First-principles data

PBE predicts that In [#194] (remark: doubtful) has an energy relative to the I-43m structure of -5.40 meV/atom.
PBEsol gives a sheet of PbSeO3 a calculated smallest direct gap of 3.849 eV.
PBE predicts that AlCoRuTa [#99] has an energy of formation of -0.5 eV/atom.
PW91 gives 2H-GaAs an elastic Debye temperature of 322.8 K. In experiments on GaAs (F-43m), the Debye temperature is 360 K (effective value at 300 K).
GW (G0W0@PBE) gives Al2SrTe4 [#97] a calculated band gap of 2.2 eV.
r2SCAN gives SnTi2Ba3O9 [#65] (external pressure of 2.5 GPa) a longest distance from Ba to its first shell of neighbours of 2.889 Å and a change in volume of -1.399 %.
PBEsol predicts that a nanosheet of Zn2PI (keeping the Zn2PBr lattice) (remark: doubtful) has an ionization energy of 3.7 eV.
PBE gives Cr3Ge [#223] (ε = -3% along [110], all other strain components zero) a density of states within about 0.2 eV of the Fermi level of 0.755 states/eV per atom, an energy relative to the unstrained cell of 14.76 meV/atom and a uniaxial stress, positive in tension of -13.56 GPa.
PET-OMat-S (machine-learned potential) gives Sn2GeSeTe2 [#11] a volume of 30 Å³/atom.
PET-MAD-S 1.6+D3(BJ) (machine-learned potential) gives AuCl [#138] a volume of 25 Å³/atom.
optB86b-vdW predicts that In9Co2K [#191] has a density of states within about 0.4 eV of the Fermi level of 0.389 states/eV per atom.
HSE06@PBE gives LaH2F [P6/mmm] a calculated smallest direct gap of 3.304 eV.
PW91 gives fluorite-type CoSi2 (external pressure of 12 GPa) a density of states within about 0.2 eV of the Fermi level of 0.326 states/eV per atom and a mean Fermi velocity of 7.750 10⁵ m/s.
PET-OMAD-S (machine-learned potential) predicts that Al2TeS [#69] (external pressure of 1 GPa) has a volume of 23 Å³/atom.
PET-OMAD-S (machine-learned potential) gives SnGeO4 [#31] a volume of 11 Å³/atom.
r2SCAN predicts that NiPdS2 [#25] (remark: doubtful) has a density of states within about 0.2 eV of the Fermi level of 0.147 states/eV per atom.
PBEsol gives NiTe [#194] (keeping the TiTe lattice) a largest spin moment on one atom of 0.000 μB.
PET-MAD-S 1.6+D3(BJ) (machine-learned potential) gives In7P3Sb4 [R3m] an elastic constant C44 of 20.32 GPa, a Poisson's ratio (Hill average) of 0.308, a Vickers hardness (empirical estimate) of 3.445 GPa, a longitudinal speed of sound in a polycrystal of 3.895 km/s, a transverse speed of sound in a polycrystal of 2.053 km/s and an elastic Debye temperature of 219.2 K.
AM05 gives MnPBr [#29] (ferromagnetic) a density of states within about 0.4 eV of the Fermi level of 0.805 states/eV per atom, a spin polarisation near the Fermi level of -77.45 % and a largest spin moment on one atom of 1.132 μB.
PBE predicts that Mo2TiHfC4 [#12] (uniaxially strained by -1% along [010]) has a density of states within about 0.2 eV of the Fermi level of 0.315 states/eV per atom, an energy relative to the unstrained cell of 1.535 meV/atom and a uniaxial stress, positive in tension of -4.781 GPa.
r²SCAN+D3(BJ) gives AlB3N4 [#44] (external pressure of 2 GPa) a longest distance from Al to its first shell of neighbours of 1.684 Å and a change in volume of -5.281 %.
PBEsol predicts that GaPb2SbO6 [#123] (uniaxially strained by +0.75% along [110]) has a lattice constant a of 3.967 Å, a lattice constant c of 7.990 Å, a density of 9.271 g/cm³, a mean distance to the nearest neighbour of 2.111 Å, a shortest distance from Ga to its first shell of neighbours of 1.983 Å and a longest distance from Ga to its first shell of neighbours of 2.029 Å.
PBEsol gives ZnHg2MgSe4 [#121] a calculated band gap of 0.3 eV.
rev-vdW-DF2 predicts that Mo2WNbS8 [#25] has a lowest optical phonon at the zone centre (negative if imaginary) of 31.32 cm⁻¹.